Simulation summary

Crystal; Symmetry; Functional; E_form [eV/atom]
cadmium mercury telluride Cd2HgTe3; Cmc21; r²SCAN; -0.4
Sc4RuCo intermetallic; I422; MACE-MPA-0 (machine-learned potential); -0.3
Pt3Cu4 intermetallic; C2/m; PET-OMAD-S (machine-learned potential); -0.1
Fe3PtPd2 intermetallic; Pmmm; PET-OMat-S (machine-learned potential); -0.1